First-principles data

- calcite-type GaBO3: r²SCAN ionisation energy of a hydrogen-like donor 120.5 meV, effective donor Bohr radius aD 6.0 Å, effective static dielectric constant seen by a point charge 10.0
- KSn3As3 [Pnma]: r²SCAN+rVV10 ionisation energy of a hydrogen-like donor 17.2 meV, effective donor Bohr radius aD 26.2 Å, effective static dielectric constant seen by a point charge 15.7
- In5As3Se3 [Pmm2]: r²SCAN+rVV10 ionisation energy of a hydrogen-like donor 6.1 meV, effective donor Bohr radius aD 89.7 Å, effective static dielectric constant seen by a point charge 13.1
- Hg3BeTe4 [P-43m]: r²SCAN+rVV10 ionisation energy of a hydrogen-like donor 1.9 meV, effective donor Bohr radius aD 204.1 Å, effective static dielectric constant seen by a point charge 18.8
- CuMgInTe3 [Cm]: r²SCAN+rVV10 ionisation energy of a hydrogen-like donor 14.5 meV, effective donor Bohr radius aD 46.3 Å, effective static dielectric constant seen by a point charge 10.7
- SrGe7P10 [P1]: GGA-PBEsol ionisation energy of a hydrogen-like donor 13.3 meV, effective donor Bohr radius aD 21.5 Å, effective static dielectric constant seen by a point charge 23.4
- CdAlSbTe [R3m]: r²SCAN+rVV10 ionisation energy of a hydrogen-like donor 10.9 meV, effective donor Bohr radius aD 58.5 Å, effective static dielectric constant seen by a point charge 11.3
- In6WO12 [R-3]: r²SCAN ionisation energy of a hydrogen-like donor 4.2 meV, effective donor Bohr radius aD 51.9 Å, effective static dielectric constant seen by a point charge 33.6